Computed values

## Zn2STe in R3m, neutral Zn-on-Te antisite, 28-atom cell, from the pure elements
PBE+D3 results
remark: doubtful: it includes the strain energy of another functional's geometry
formation energy: 2.71 eV

## Hf5CN4 in R-3m, #166, neutral nitrogen vacancy (VN) (site 1 of 2), relative to the pure elements, supercell of 30 atoms
DFT (PBEsol) results
formation energy: 3.52 eV

## InGa3Sb3As in Amm2, neutral Sb vacancy (next to 2 Ga and 2 In), 32-atom cell, from the pure elements
DFT (PBE) results
formation energy: 1.37 eV

## cubic GeTe in Fm-3m, neutral Te vacancy, 32-atom cell, Ge-rich
DFT (r2SCAN) results
formation energy: 2.46 eV

## NaLiTaNbO6 in R3, #146, neutral lithium antisite on the sodium site (LiNa), relative to the pure elements, supercell of 40 atoms
DFT-LDA results
remark: doubtful: it includes the strain energy of another functional's geometry
formation energy: -0.11 eV

## hexagonal close-packed Tl, neutral interstitial oxygen (O_i), 36-atom supercell at -1% equibiaxial strain parallel to (0001), pure elements as reservoirs
DFT (r2SCAN) results
formation energy: -1.13 eV

## CaAuAs in P63/mmc, #194, neutral gold vacancy (VAu), relative to the pure elements, supercell of 24 atoms
DFT-LDA results
remark: doubtful: it includes the strain energy of another functional's geometry
formation energy: 0.98 eV

## Mg2ZnO3 in P-3m1, neutral Zn vacancy, 48-atom cell, from the pure elements
PBE+D3 results
remark: doubtful: it includes the strain energy of another functional's geometry
formation energy: 5.45 eV

## HfWO4 in P21, #4, neutral oxygen vacancy (VO) (site 4 of 4), relative to the pure elements, supercell of 24 atoms
DFT-LDA results
remark: doubtful: it includes the strain energy of another functional's geometry
formation energy: 6.28 eV

## CdZnSeTe in R3m, #160, neutral tellurium antisite on the selenium site (TeSe), relative to the pure elements, supercell of 28 atoms
DFT (r2SCAN) results
remark: doubtful: it includes the strain energy of another functional's geometry
formation energy: 0.44 eV

## BiCuSeO in P4/nmm, #129, neutral bismuth antisite on the copper site (BiCu), relative to the pure elements, supercell of 32 atoms
DFT (PBE) results
formation energy: 2.61 eV

## SiGe in P1, #1, neutral germanium antisite on the silicon site (GeSi) (site 6 of 6), germanium-rich, 48 atoms/cell
DFT (r2SCAN) results
formation energy: 0.05 eV

## pyrite-type PdAs2, neutral palladium antisite on the arsenic site (PdAs), palladium-rich, 24 atoms/cell
DFT (r2SCAN) results
remark: doubtful: it includes the strain energy of another functional's geometry
formation energy: 0.88 eV

## HfTiPtSe6 in P3m1, neutral Ti vacancy, 36-atom cell, from the pure elements
PBE+D3(BJ) results
formation energy: 5.22 eV

## PtNiS2 in R3m, #160, neutral platinum vacancy (VPt), relative to the pure elements, supercell of 28 atoms
PET-OMat-S (machine-learned potential) results
remark: doubtful: it includes the strain energy of another functional's geometry
formation energy: 1.61 eV

## ZnCd3S4 in Cm, #8, neutral sulfur antisite on the cadmium site (SCd) (site 2 of 3), relative to the pure elements, supercell of 32 atoms
DFT (PBEsol) results
formation energy: 2.80 eV